First-principles data

Ti2Nb3Ru5 in P4/mmm was studied in vdW-DF3-opt1, where its density of states within about 0.2 eV of the Fermi level equals 0.932 states/eV per atom.
Within DFT-LDA, Hg2ZnSb2 in P3m1, #156 is found to have a density of states within about 0.2 eV of the Fermi level of 0.438 states/eV per atom.